Calculated properties

iridium (Ir) (space group Fm-3m, no. 225), one chlorine atom captured by a single vacancy, relative to the vacancy-free host, Cl adjacent to 9 Ir, HCl as Cl source and H2 as by-product by r2SCAN+rVV10 on rescaled r2SCAN geometries (remark: not checked against measurements) → heat of solution without zero-point correction 5.25 eV, impurity solution energy after r2SCAN zero-point correction 5.24 eV
wolfram (W) (space group Im-3m, no. 229), He at an interstitial site (He_i), preferred site, He with 4 neighboring W, referenced to gas-phase He by PBEsol on rescaled r2SCAN geometries (remark: not checked against measurements) → heat of solution without zero-point correction 6.15 eV, impurity solution energy after r2SCAN zero-point correction 6.24 eV
ruthenium monoaluminide (RuAl) (space group Pm-3m, no. 221), substitutional Mo on the Ru site (Mo_Ru) by PBEsol on r2SCAN geometries (remark: not checked against measurements) → dissolution energy of Mo with elemental bulk Mo and Ru as reference states 1.23 eV
cobalt monoaluminide (CoAl) (space group Pm-3m, no. 221), sulfur trapped by the aluminum vacancy, S coordinated by 8 Co and 6 Al, vacancy formation energy included, S from H2S releasing H2, removed Al referenced to elemental Al by PBEsol on rescaled r2SCAN geometries (remark: not checked against measurements; run without spin, though r2SCAN would give the crystal moments) → heat of solution without zero-point correction 2.58 eV, impurity solution energy after r2SCAN zero-point correction 2.48 eV
HfO2 glass, one H2O molecule, lowest-energy site in one cell, centered 2.1 Å from the nearest atom of the pristine glass, shortest contact H–O 1.33 Å by PBE0-D3(BJ) on r2SCAN+rVV10 geometries (remark: not checked against measurements; a learned potential made the glass; for the intact gas, which may also react with the glass) → ΔE_sol (free gas → dissolved state, negative if exothermic) -0.32 eV
an extra Ir atom in hydrogenated amorphous silicon carbonitride (SiCN:H) with 39% H, charge -1, Fermi level at mid-gap, mean over cells' lowest sites by DD-PBE0 on r2SCAN geometries (remark: not checked against measurements; the glass is a bond-switching model) → solution energy relative to an isolated Ir atom -4.31 eV
hydrogenated amorphous silicon carbonitride (SiCN:H) with 39% H (modelled as Si36N22C28H54), one HF molecule, at one cell's lowest site, centred 1.75 Å from the nearest atom of the undisturbed glass, closest contact H to N 1.49 Å by r2SCAN on r2SCAN+rVV10 geometries (remark: not checked against measurements; the glass is a bond-switching model; for the intact gas, which may also react with the glass) → ΔE_sol (free gas → dissolved state, negative if exothermic) -0.66 eV
tantalum aluminum carbide Ta2AlC (space group P63/mmc, no. 194), substitutional Cu on the Ta site (Cu_Ta) by RPBE on r2SCAN geometries (remark: not checked against measurements) → dissolution energy of Cu with elemental bulk Cu and Ta as reference states 2.52 eV